crystal; symmetry; case; functional; remark; substitution energy [eV]
MgRh2Al; #123; In at the Mg position, 1/8 substitution; r2SCAN; -; -0.2
RhClI2; -; Se at the I position in a sheet, 1/16 substitution; PBEsol; -; 0.8
InGaPAs; #115; Se at the P position (next to 4 In), 1/8 substitution; r2SCAN; -; 0.3
Ta4Mo3; R3m; W substituting for Mo (next to 1 Mo and 7 Ta), 1 in 12; r2SCAN; -; 0.2
ScRuGa3; #221; Sn at the Ga position (14-fold site), 1/18 substitution; MS-PBEl; doubtful: it includes the strain energy of another functional's geometry; -0.1
δ-MoN; #186; Cr at the Mo position (site 1 of 2), 1/16 substitution; SevenNet-l3i5 (machine-learned potential); -; 0.0
Y2Sc3In2N7; #160; O at the N position (site 3 of 7), 1/21 substitution; r2SCAN+D3(BJ); doubtful; -2.8
ZrSnS2Se2; #156; As at the S position (next to 3 Zr), 1/8 substitution; vdW-DF-cx; doubtful: it includes the strain energy of another functional's geometry; 2.6
CaBiS2Cl; #12; Sb at the Bi position, 1/6 substitution; r2SCAN+D4; doubtful: it includes the strain energy of another functional's geometry; 0.4
LiMoS2; #2; Cl at the S position (site 3 of 4), 1/24 substitution; PBEsol; -; 1.0
CrTi2ZrN4; #160; P at the N position (next to 3 Cr and 3 Ti), 1/16 substitution; PBEsol; -; 2.7
MgTi5N6; #12; Zr at the Ti position (site 3 of 3), 1/15 substitution; PBEsol; -; 0.5